LuMgTiH7 (No. 6) | r2SCAN+rVV10 | magnetic moment 0.00 μ_B/atom
trirutile Ta2VO6 | hybrid DFT (HSE06) | calculated smallest direct gap 1.63 eV | ρ_calc 8.11 g cm⁻³ | decomposition energy (negative if stable) -47 meV atom⁻¹